Simulation summary

At the RPBE//r²SCAN+rVV10 level, the ligand transfer F* + SiHCl(CH3)2 → Cl* + SiHF(CH3)2, which hands Cl to a top Al atom (originally bonded to 5 F) on AlF3 in amorphous form (A = 1.39 nm² per surface cell) (remark: r2SCAN+rVV10 missed its lab check on barriers; a higher saddle may lie on the way; one site of one small amorphous model; the barrier may be largely the molecule's release from another site) shows a reaction barrier with respect to the adsorbed reactant of 1.14 eV, a transition-state energy relative to the separated reactants of 0.94 eV and an energy barrier of the back reaction from the adsorbed products of 0.64 eV. At the HSE06 level, a Si vacancy near the interface of SiO2 on 4H-SiC(11-20) (in 4H-SiC, d = 6.8 Å from interface 2, site CN = 4 (C)) (remark: one site in one model; one charge is only metastable; this method missed its lab check) shows a vertical transition level for charge -3 to -4 above the VBM of 4H-SiC of 3.65 eV, a structural relaxation energy after vertical charging, q = -3 to q = -4 of 0.41 eV, a vertical transition level for charge -4 to -3 above the VBM of 4H-SiC of 2.85 eV, a structural relaxation energy after vertical charging, q = -4 to q = -3 of 0.38 eV and a mass-weighted structural difference between the equilibrium geometries in charge states -3 and -4 of 0.8 amu^½ Å.